Calculations on Ca1 Se2 Sn1 Sr2 Te2 (space group P2/m) with mTASK yield a directional harmonic mean hole mass ⟨1/m_h*⟩⁻¹ of 0.692 mₑ. With MVS, we obtain for Cl3 F3 Ra1 Sn1 (space group P1) (remark: doubtful) a directional harmonic mean hole mass ⟨1/m_h*⟩⁻¹ of 6.280 mₑ. Calculations on Cd1 Hg2 S3 Te1 Zn1 (space group Cm) with HSE06 hybrid DFT yield a directional harmonic mean hole mass ⟨1/m_h*⟩⁻¹ of 0.216 mₑ and a mixing energy relative to CdHg₂ZnTe₄ and CdHg₂ZnS₄ in the Cm structure of 59.17 meV atom⁻¹. Calculations on MgPb2S2Se (space group I4/mmm) with DFT-LDA yield a directional harmonic mean hole mass ⟨1/m_h*⟩⁻¹ of 0.415 mₑ and a median optical excitation energy of 3.231 eV. Calculations on Ge3 Si11 (space group R3m) with GFN1-xTB (tight binding) yield a directional harmonic mean hole mass ⟨1/m_h*⟩⁻¹ of 0.270 mₑ. With EV93, we obtain for Al7 As3 P4 (space group R3m) a directional harmonic mean hole mass ⟨1/m_h*⟩⁻¹ of 0.350 mₑ. Calculations on Ge1 In2 S6 Si1 (space group Cm) with optB86b-vdW (remark: doubtful) yield a directional harmonic mean hole mass ⟨1/m_h*⟩⁻¹ of 0.672 mₑ. With r²SCAN-L, we obtain for Al1 B1 Bi2 Ca2 O8 (space group Cm) (remark: doubtful) a directional harmonic mean hole mass ⟨1/m_h*⟩⁻¹ of 3.040 mₑ. Calculations on Rb2Mg2PSb (space group P4mm) with BLYP (remark: doubtful) yield a directional harmonic mean hole mass ⟨1/m_h*⟩⁻¹ of 0.587 mₑ. Calculations on F1 In1 Li2 O2 (space group P-3m1) with TASK (remark: doubtful) yield a directional harmonic mean hole mass ⟨1/m_h*⟩⁻¹ of 1.361 mₑ. With AK13, we obtain for NaAlSbH (space group R3m) (remark: doubtful) a directional harmonic mean hole mass ⟨1/m_h*⟩⁻¹ of 0.316 mₑ. Calculations on Cd1 Cu1 In1 S3 (space group Cm) with mBJ (remark: doubtful) yield a directional harmonic mean hole mass ⟨1/m_h*⟩⁻¹ of 0.726 mₑ. With vdW-DF2, we obtain for titanium orthosilicate (space group Cmmm) a directional harmonic mean hole mass ⟨1/m_h*⟩⁻¹ of 1.843 mₑ. Calculations on Cl4 F2 Ge1 Rb2 (space group C2/m) with DFT (PBEsol) (remark: doubtful) yield a directional harmonic mean hole mass ⟨1/m_h*⟩⁻¹ of 1.513 mₑ. Calculations on As4 Be1 Sn2 Zn1 (space group I-4) with r2SCAN meta-GGA yield a directional harmonic mean hole mass ⟨1/m_h*⟩⁻¹ of 0.128 mₑ. Calculations on RbLiF2 (space group Cmcm) with HSE06 hybrid DFT (remark: doubtful) yield a directional harmonic mean hole mass ⟨1/m_h*⟩⁻¹ of 3.615 mₑ.